Relaxed structures from a DFT study of atomic B adsorbed on Rh(100)

They can include metastable forms and reference structures, such as a clean host or a free molecule. Learned potentials proposed many of the starting structures, and made any amorphous part.

A slab (BRh80), relaxed in rev-vdW-DF2 with the first 48 atoms held:
81
Lattice="10.7803 0 0 0 10.7803 0 0 0 20" pbc="T T F"
Rh 0 0 6
Rh 2.695 0 6
Rh 5.39 0 6
Rh 8.085 0 6
Rh 0 2.695 6
Rh 2.695 2.695 6
Rh 5.39 2.695 6
Rh 8.085 2.695 6
Rh 0 5.39 6
Rh 2.695 5.39 6
Rh 5.39 5.39 6
Rh 8.085 5.39 6
Rh 0 8.085 6
Rh 2.695 8.085 6
Rh 5.39 8.085 6
Rh 8.085 8.085 6
Rh 1.347 1.347 7.906
Rh 4.043 1.347 7.906
Rh 6.738 1.347 7.906
Rh 9.433 1.347 7.906
Rh 1.347 4.043 7.906
Rh 4.043 4.043 7.906
Rh 6.738 4.043 7.906
Rh 9.433 4.043 7.906
Rh 1.347 6.738 7.906
Rh 4.043 6.738 7.906
Rh 6.738 6.738 7.906
Rh 9.433 6.738 7.906
Rh 1.347 9.433 7.906
Rh 4.043 9.433 7.906
Rh 6.738 9.433 7.906
Rh 9.433 9.433 7.906
Rh 0 0 9.811
Rh 2.695 0 9.811
Rh 5.39 0 9.811
Rh 8.085 0 9.811
Rh 0 2.695 9.811
Rh 2.695 2.695 9.811
Rh 5.39 2.695 9.811
Rh 8.085 2.695 9.811
Rh 0 5.39 9.811
Rh 2.695 5.39 9.811
Rh 5.39 5.39 9.811
Rh 8.085 5.39 9.811
Rh 0 8.085 9.811
Rh 2.695 8.085 9.811
Rh 5.39 8.085 9.811
Rh 8.085 8.085 9.811
Rh 1.349 1.348 11.729
Rh 4.042 1.347 11.725
Rh 6.736 1.347 11.728
Rh 9.432 1.347 11.729
Rh 1.349 4.04 11.714
Rh 4.042 4.041 11.729
Rh 6.735 4.041 11.715
Rh 9.432 4.036 11.739
Rh 1.354 6.738 11.739
Rh 4.042 6.738 11.729
Rh 6.731 6.738 11.739
Rh 9.432 6.738 11.731
Rh 1.349 9.435 11.714
Rh 4.042 9.434 11.729
Rh 6.735 9.434 11.716
Rh 9.433 9.439 11.739
Rh 0.004 0.013 13.551
Rh 2.697 0 13.551
Rh 5.391 0 13.552
Rh 8.084 0.014 13.551
Rh 0.004 2.681 13.551
Rh 2.696 2.695 13.551
Rh 5.391 2.695 13.552
Rh 8.084 2.682 13.551
Rh 8.013 5.319 13.649
Rh 2.709 5.388 13.551
Rh 5.377 5.388 13.551
Rh 2.709 8.088 13.551
Rh 5.377 8.087 13.551
Rh 8.014 8.158 13.649
Rh 0.073 5.317 13.65
Rh 0.073 8.157 13.65
B 9.434 6.738 14.006
